Simulation summary

crystal; space group; case; method; remark; energy of formation [eV]
stishovite (O2Si); P4_2/mnm; neutral O monovacancy (VO), 24-atom cell, O-rich; SevenNet-l3i5 (machine-learned potential); -; 6.30
2H-CuO2Sc; -; neutral O monovacancy (VO), 32-atom cell, from the pure elements; PBE; -; 5.26
AsGa4N3; P-43m; neutral N monovacancy (VN), 32-atom cell, from the pure elements; MACE-MPA-0 (machine-learned potential); -; 0.47
Cr2O4Zn; I4_1/amd; neutral Li interstitial defect (Li_i), 28-atom cell, from the pure elements; r²SCAN; doubtful: it includes the strain energy of another functional's geometry; 1.35
zinc-blende SZn; -; neutral S monovacancy (VS), 32-atom cell, Zn-rich; SevenNet-l3i5 (machine-learned potential); -; 2.44
4H-CSi; P6_3mc; neutral C-on-Si antisite (CSi) (site 2 of 2), 32-atom cell, C-rich; PET-OMAD-S (machine-learned potential); -; 3.20
ilmenite-type O3TiZn; R-3; neutral Zn monovacancy (VZn), 40-atom cell, from the pure elements; r²SCAN; -; 6.55
CuGaS2; P4/mmm; neutral S-on-Cu antisite (SCu), 32-atom cell, from the pure elements; PET-OMat-S (machine-learned potential); -; 1.39
As4BGa3; P-43m; neutral As-on-B antisite (AsB), 32-atom cell, from the pure elements; r²SCAN; doubtful: it includes the strain energy of another functional's geometry; 0.29
CuTh2; I4/mcm; neutral Cu-on-Th antisite (CuTh), 24-atom cell, Th-rich; PBEsol; -; 1.84
AuGeSc; P6_3mc; neutral Au monovacancy (VAu), 36-atom cell, from the pure elements; PBE; -; 1.16
Al3BN4; Cmc2_1; neutral B monovacancy (VB), 32-atom cell, from the pure elements; r2SCAN+D3(BJ); doubtful: it includes the strain energy of another functional's geometry; 7.60